Computed values

With r2SCAN+rVV10, we obtain for the band of the C-H stretch of CH bonded to two C and Ru (4 modes per cell) at the reacting site after the step O-H* + Ru(EtCp)(dmpd) → O-Ru(EtCp)* + Hdmpd (dmpd = 2,4-dimethylpentadienyl) on α-cristobalite SiO2(101) surface with 4.9 single silanol groups per nm² (1.6 nm² per periodic cell) (remark: such values missed their lab check in r2SCAN+rVV10; the product may have lower forms) a harmonic wavenumber of the band's lowest mode of 3190 cm-1 and a harmonic wavenumber of the band's highest mode of 3216 cm-1.
Calculations on wurtzite ZnO with 25% Ca on the cation sublattice ((0001) film, -3% biaxial strain, one Zn36Ca12O48 SQS, single-domain) with GGA-PBEsol (remark: the same calculation in r2SCAN+rVV10 missed its lab check) yield a piezoelectric constant d33,f of a clamped film (along its normal) of 5.78 pm/V.
With GGA-PBEsol, we obtain for the band of the torsion of OH bonded to Ga (mixed with the bend of OH bonded to two Zn; 2 modes per cell) on a-InGaZnO4 surface at a coverage of 6.9 OH/nm² (1.2 nm² per periodic cell) (remark: such values missed their lab check in r2SCAN+rVV10; one small patch, and a learned potential made the glass) a harmonic wavenumber (intensity-weighted mean) of 550 cm-1.
Calculations on HF adsorbed on H-terminated Si(110), with one H on each top Si atom (molecular adsorbate, areal density 0.80 nm⁻²) with r2SCAN+rVV10 (remark: not checked against measurements) yield an adsorption energy (negative if bound) of -0.15 eV.
Calculations on the transition state in the aqueous cleavage of the In-O bond of In(OH)2(H2O)-OSi(OH)3 (a cluster model of a silicate of In) by acid hydrolysis with H3O⁺ (3 further explicit waters, etchant at 1 mol/L, hydrolysis; at this point: In-O breaks) with B3LYP-D4/C-PCM yield a In-O distance (bond to the leaving group) of 2.782 Å and a magnitude of the imaginary frequency of 69 cm-1.
With r2SCAN+rVV10, we obtain for the reaction SiH4(g) → SiH3* + H* (dissociative adsorption) at the two atoms of one dimer (bare Ge and bare Ge) on otherwise Cl-terminated Ge(001)-(2×1) (in-plane supercell area 2.56 nm²) (remark: this method missed its lab check on barriers; the adsorbed state is at another site) an activation barrier (from the adsorbed state) of 0.74 eV and an overall barrier (largest rise from any state to a later one) of 0.74 eV.
With rev-vdW-DF2//r2SCAN+rVV10, we obtain for a full inhibitor layer of thiophene (bound by thiophene → C4H3S* + ½ H2) on bare (100) face of TiN (lateral cell area 1.78 nm², 3.9 molecules per square nanometre) (remark: r2SCAN+rVV10 missed its lab check on layers' densities and losses; its electronic state is in doubt; this layer may not form) a mean reaction energy per molecule of -0.28 eV and a reaction energy of putting back the most weakly held molecule of -0.27 eV.
Calculations on nitrogen at an interstitial site (N_{i}) in cubic InP (F-43m) with r2SCAN+rVV10 (remark: this charge state isn't settled) yield a distance from the N atom to its nearest neighbour, P (charge +1) of 1.62 Å.
Calculations on Ir2/W(110) (unreacted adsorbed state) with RPBE (remark: the same calculation in r2SCAN+rVV10 missed its lab check) yield an energy of the heaped or upright form less the flat-lying form of 4.10 eV.
With rev-vdW-DF2 with spin-orbit coupling, we obtain for a 4-layer stack of WSi2N4 in AbBcBbA BcCaCcB AbBcBbA BcCaCcB stacking (sites lettered from the bottom, anions in capitals) (remark: not checked against measurements) a share of the conduction band minimum on layer 1 from the bottom of 0.00 %, a share of the conduction band minimum on layer 2 from the bottom of 50 %, a share of the conduction band minimum on layer 3 from the bottom of 0.00 % and a share of the conduction band minimum on layer 4 from the bottom of 50 %.
With DD-PBE0, we obtain for interstitial O in amorphous In-Zn oxide (In:Zn = 1:3) (at a site where it rests at charge 0 as a peroxide ion, with O bonded to Zn at 1.98 Å, Zn at 2.04 Å, Zn at 2.42 Å, and O bonded to Zn at 1.98 Å, Zn at 2.04 Å, Fermi level at the conduction band minimum, against ½O2) (remark: a learned potential made the glass; not checked against measurements, and a related check on crystals missed; a single hole may be bound too weakly; one site in one model) a formation energy (charge -1) of 0.76 eV.
With scalar-relativistic PBE0, we obtain for an isolated pair of neutral Cl and Tl atoms (lowest electronic state found, classical scattering by the repulsive part of the potential, by centre-of-mass energy) (remark: not checked against measurements) a momentum-transfer cross section (at 100 eV) of 4.50 Å², a momentum-transfer cross section (at 300 eV) of 2.77 Å², a momentum-transfer cross section (at 1000 eV) of 1.50 Å² and a momentum-transfer cross section (at 3000 eV) of 0.768 Å².
Calculations on interstitial O at the coincidence interface of B20 CoSi(001) with TiN(001) (solute coverage 1 atom per 0.77 nm², 4:9 coincidence cell, 0° rotation, TiN strained -2.4% and -2.4%) with r²SCAN (remark: not checked against measurements; an idealized interface, with no sites tried inside the TiN; may not be fully relaxed; the host has moments that may be an artifact; the interface was relaxed in a higher electronic state) yield a free-surface segregation energy from an interstitial site in bulk CoSi (negative if bound) (solute on the CoSi fracture surface) of -4.06 eV.
Calculations on the reaction Rh(C2H4)2(acac)* → Rh(CH3C(O)CHC(CH2)O)(C2H4)2* + H* on Rh(111) (acac: acetylacetonate) with optB88-vdW//rev-vdW-DF2 (remark: the same calculation in rev-vdW-DF2 missed its lab check; it probably has a faster way to split) yield an activation barrier from the adsorbed reactant of 0.54 eV and an energy of the transition state relative to the gas-phase reactant of -1.94 eV.
With HSE06, we obtain for hydrogen at an interstitial site (H_{i}) in ordered Hf0.5Zr0.5O2 (Pc) (polar orthorhombic phase, Hf and Zr in alternate (001) planes, charge 0, spin 1/2, about C1 symmetry, nucleus: Zr with 7 O at 2.05 to 2.25 Å, 3.53 Å from the atom with the most spin) (remark: this charge is never the stable one) a net spin on the atom (in its Voronoi cell) of 0.017 electrons, a net s spin on the atom (in its PAW sphere) of 0.004 electrons and a net d spin on the atom (in its PAW sphere) of 0.013 electrons.
With rev-vdW-DF2, we obtain for SiF3 on Si/Ti-terminated Ti5Si3(0001) (remark: the program warned about an electronic state) a net Bader charge on the adsorbate of -0.84 e, a work function change on adsorption (one adsorbate per 1.44 nm²) of 0.32 eV and a highest harmonic wavenumber of the adsorbate of 847 cm-1.
With r2SCAN+rVV10, we obtain for one NH3 molecule in amorphous silicon oxyfluoride (SiOF) whose F atomic fraction is 7% (represented by Si36F8O68) (in the limiting constriction of one cell, whose centre lies 2.37 Å from the nearest atom of the undistorted network, shortest contact 1.89 Å for H···F) (remark: the glass is a bond-switching model) a length of the hop over the barrier of 2.8 Å, a largest net move of an atom of the glass in the hop over the barrier of 0.5 Å, a barrier of that single hop from its shallower side (at coarser settings) of 0.40 eV and a barrier of that single hop from its deeper side (at coarser settings) of 0.56 eV.
With HSE06, we obtain for an iron dopant on a molybdenum site (Fe_{Mo}) in 2H-MoS2 (remark: less sure for a partly filled d or f shell; a charge may not be stable; this method missed its lab check) a transition level above valence band (0/-1) of 0.74 eV, a transition level below conduction band (0/-1) of 0.71 eV, a transition level above valence band (-1/-2) of 0.86 eV and a transition level below conduction band (-1/-2) of 0.59 eV.
With ωB97X-D3(BJ), we obtain for gaseous Cu(nacnac)(NH3)⁺ (doublet, cation of: ammine(N,N'-dimethyl-2,4-pentanediiminato)copper) a zero-point energy of 6.304 eV.
Calculations on zinc blende Al0.75Sc0.25N with Be on 6.25% of the cation sites and compensating vacancies on 2.08% of the N sites (stress-free, one quasi-random Al33Sc12Be3N47 cell) with GGA-PBEsol (remark: not checked against measurements) yield a lattice constant a of 4.468 Å.
Calculations on one additional N atom incorporated in an amorphous Ti42Si8N50 matrix (most favorable site in a single supercell, 2.00, 2.02, 2.05 and 2.12 Å from nearby Ti atoms, zero-point energy not included) with r²SCAN (remark: not checked against measurements; the glass itself settled at a site, which makes this unsure; a most stable site has a host atom moved to another place, and a lower one may have been missed; a learned potential made the glass) yield a solution energy at the most stable site (per atom, from N2 gas) of -2.30 eV.
With r2SCAN+rVV10, we obtain for wurtzite Al0.67Sc0.33N with La on 8.33% of the cation sites ((0001) film at +1% biaxial strain, one quasi-random Al28Sc16La4N48 cell) a density of 3.790 g/cm³, an effective polar phonon frequency (perpendicular to c) of 533 cm-1 and an effective polar phonon frequency (along c) of 427 cm-1.
With rev-vdW-DF2, we obtain for Mo(CH3)Cl on the (110) surface of molybdenum a shortest bond from adsorbate Mo to surface Mo of 2.46 Å, a shortest bond from adsorbate C to surface Mo of 2.40 Å, a shortest bond from adsorbate H to surface Mo of 2.10 Å, a shortest bond from adsorbate Cl to surface Mo of 2.54 Å, a Mo-C bond length within the adsorbate of 2.17 Å and a longest C-H bond length within the adsorbate of 1.14 Å.
Calculations on the reaction Ti(CH3CH(CH3)O)4(g) + 3/2 [AlCl3]2(g) + 5/2 H2(g) → Al3Ti(s) + 4 CH3C(CH3)O(g) + 9 HCl(g) with rev-vdW-DF2 (remark: this method missed its lab check, putting depositions too far uphill) yield an electronic reaction energy of 16.52 eV, a reaction free energy with each gas at 1 bar (200 °C) of 9.93 eV, a reaction free energy with each gas at 1 bar (300 °C) of 8.70 eV and a reaction free energy with each gas at 1 bar (400 °C) of 7.49 eV.